DFT results

TaAsS2 [P-3m1] was studied in r2SCAN, where its density ρ equals 6.12 g cm⁻³, its E_compound − E_competing phases equals 16 meV/atom, its cohesive energy equals 5.07 eV atom⁻¹ and its electronic DOS g(E_F) equals 0.52 per eV per atom.